Simulation summary

harmonic transition-state theory on rev-vdW-DF2 run on the reaction MoO2Br2* → MoO2Br* + Br* on Mo(321) precovered with 12.6 NH per nm², 1.11 nm² cell (remark: this method missed its lab check on clean surfaces' barriers; it may split as it lands; a ligand has nearly left the adsorbed molecule; may be too fast, as any rise to the separated fragments isn't counted) finished: lg(k_fwd/s⁻¹) at 200 °C = 11.0, lg(k_fwd/s⁻¹) at 300 °C = 11.3, lg(k_fwd/s⁻¹) at 400 °C = 11.4
harmonic transition-state theory on rev-vdW-DF2 run on reaction CH₃CH(CH₃)OH* → CH₃CH(CH₂)OH* + H* on Ir(111) precovered with 1.9 hfac per nm², 1.61 nm² cell, hfac: hexafluoroacetylacetonate (remark: this method missed its lab check on clean surfaces' barriers; may be too fast, as any rise to the separated fragments isn't counted) finished: lg(k_fwd/s⁻¹) at 200 °C = 7.4, lg(k_fwd/s⁻¹) at 300 °C = 8.3, lg(k_fwd/s⁻¹) at 400 °C = 9.0
harmonic transition-state theory on optB88-vdW//rev-vdW-DF2 run on the reaction Rh(CH2CHCHCH2)(Cp)* → Rh(Cp)* + CH2CHCHCH2* on Rh(111) precovered with 5.7 NH per nm², 1.57 nm² cell (remark: the same calculation in rev-vdW-DF2 missed its lab check on clean surfaces' barriers; an adsorbate's ring lies on the surface, and has nearly left its metal; an adsorbed state may be short-lived; the barrier may be too high, as the path starts above the reactants' lowest state; the saddle has no imaginary mode on a rigid slab; DFT didn't follow the whole path; may be too fast, as any rise to the separated fragments isn't counted) finished: lg(k_fwd/s⁻¹) at 200 °C = 4.4, lg(k_fwd/s⁻¹) at 300 °C = 5.9, lg(k_fwd/s⁻¹) at 400 °C = 7.0
harmonic transition-state theory on r2SCAN+rVV10//rev-vdW-DF2 run on decomposition of surface-bound Si₂H₆ to surface-bound SiH₃SiH₂ and H on Ru(101̄5) with 8.9 coadsorbed O atoms per nm², periodic surface cell of 1.35 square nanometres (remark: the same calculation in rev-vdW-DF2 missed its lab check on clean surfaces' barriers; it may split as it lands; the search may have missed a lower arrangement of the layer; the barrier may be too low, as DFT didn't follow the whole path) finished: lg(k_fwd/s⁻¹) at 200 °C = 12.2, lg(k_fwd/s⁻¹) at 300 °C = 12.4, lg(k_fwd/s⁻¹) at 400 °C = 12.6